1. CoNi2Ga intermetallic (space group P4/mmm): r2SCAN+rVV10 calculated energy band gap 0.00 eV